Simulation summary

| Crystal | Symmetry | System | Theory | Remark | Result |
|---|---|---|---|---|---|
| Pt3Fe2V | P4/mmm | - | PBEsol+DMFT | - | maximum PM-phase persistent d-shell moment 2.495 μ_B; largest equal-time local magnetic moment of any d shell 2.753 μ_B |
| KAuTe2 | P4/mbm | (100) surface, 12.1 Å film | r2SCAN | - | surface energy per unit area 0.16 J/m2 |
| Sn4Cu2Ni(001) | C2/m | 10.3 Å thick film | HSE12 | doubtful | work function φ 4.37 eV |
| Al5Ga(11-20) | P-6m2 | 7.1 Å thick film | PBEsol | - | work function φ 4.18 eV |
| SrSiO3 | Pm-3m | Ir substituting for Si, 25% Ir | LDA | - | calculated width of the largest electronic gap close to E_F 1.868 eV; calculated occupied-unoccupied gap 0.000 eV |
| Mo5Ta3(100) | I4mm | 4.5 Å thick film | r2SCAN+SOC | - | work function φ 4.55 eV |
| Cr2ZnBaO8 | R-3 | - | HSE06 | - | calculated width of the largest electronic gap close to E_F 4.077 eV; calculated occupied-unoccupied gap 4.077 eV |
| Cd2SnS2Se | P3m1 | (11-20) surface, 9.9 Å film | r2SCAN | - | electron affinity χ 4.18 eV |
| AlGaSc3N5 | Imm2 | - | PBEsol | - | bulk modulus B 217 GPa |
| SnPt9Mg2 | P4/mmm | - | PBEsol | - | average DOS within approximately ±0.4 eV of the Fermi level 0.672 states/eV per atom |
| GaCo2Nb2Sb | I-42d | - | SevenNet-l3i5+D3(BJ) (machine-learned potential) | without LO-TO splitting | top zone-centre optical mode 260 1/cm |
| Sn3AuTe4 | R3m | neutral Te vacancy (V_{Te}) (site 3 of 4), 32-site supercell | HSEsol | - | average DOS within approximately ±0.4 eV of the Fermi level 0.254 states/eV per atom |